DFT results

Pt3CoY2Ge4 (P-4m2, no. 115) by r2SCAN meta-GGA → formation energy -0.85 eV per atom
ZrSc2Ca3As6 (C2/m, no. 12) by r2SCAN meta-GGA → electrons per atom (filled shells, Sc 3d) 1.7, electrons per atom (filled shells, Zr 4d) 2.8, electrons per atom (filled shells, As 4s) 1.7, band centre from the Fermi level (filled shells, As 4s) -9.77 eV, electrons per atom (filled shells, As 4p) 4.3, band centre from the Fermi level (filled shells, As 4p) -1.62 eV
Ta3SI7 (P3m1, no. 156) by HSE06 hybrid DFT → theoretical band gap 1.25 eV
CoTlRbBr4 (P2_1/m, no. 11) by r2SCAN+U+rVV10 → energy above hull 8 meV/atom, density 4.82 g/cm³, formation energy with spin-orbit coupling -1.112 eV/atom
TaK3Se2S2 (Fmm2, no. 42) by r2SCAN+rVV10 → electron mass (along b) 0.80 m_e, electron mass (along a) 1.4 m_e, electron mass (along c) 2.0 m_e
Mo5Nb4Ta (P4/mmm, no. 123) by r2SCAN meta-GGA → absorption of a small sphere in water (400 to 700 nm) 12 μm²/μm³, absorption of a small sphere in water (700 to 1350 nm) 3.8 μm²/μm³
Nb6CsI11 (P6_322, no. 182) by r2SCAN+rVV10 shifted to the HSE06 gap → theoretical onset above band gap 0.08 eV, onset of direct absorption at 10 per μm 3.17 eV, direct absorption at 589 nm 2.9 per μm, efficiency of an ideal solar cell 0.5 μm thick by direct absorption 27.8 %
MoPaPb2O6 (C2/m, no. 12) by r2SCAN+U → electrons per atom (filled shells, Pa 5f) 1.6, band centre from the valence band top (filled shells, Pa 5f) -3.21 eV, electrons per atom (filled shells, Mo 4d) 4.0, band centre from the valence band top (filled shells, Mo 4d) -2.71 eV, electrons per atom (filled shells, O 2p) 4.8, band centre from the valence band top (filled shells, O 2p) -3.58 eV